First-principles data

InAl4P2As3 (space group I-4m2) was studied in r2SCAN, where its transverse speed of sound in a polycrystal equals 3.411 km/s and its elastic Debye temperature equals 397.8 K.
Within DD-RSH-CAM, C6HBr2N3O6 (space group C2) (at 1.5 GPa) is found to have a calculated smallest direct gap of 4.908 eV.
MgNiAg4Si2S8 (space group Amm2) was studied in HSE06, where its magnetic moment equals 0.12 μB per atom.
M-Nb2O5 (space group I4/mmm) was studied in HSE06, where its calculated smallest direct gap equals 3.457 eV. Experimentally, Nb2O5 (orthorhombic, Pbam) has a band gap of 3.5 eV.